We ran LAK on RuNi7 (Fm-3m) and found that its total magnetic moment per atom is 0.95 Bohr magnetons per atom.
We ran r2SCAN on Heusler VNi2Sn (Fm-3m) and found that its total magnetic moment per atom is 0.53 Bohr magnetons per atom.
When tetragonal Li<sub>3</sub>O<sub>4</sub>U (I4/mmm) (+2% [100] uniaxial strain) is calculated with PBEsol+SOC, the total magnetic moment per atom is 0.10 Bohr magnetons per atom.
When Mn2GeTe4 (I-42m) is calculated with LDA, the total magnetic moment per atom is 0.00 Bohr magnetons per atom.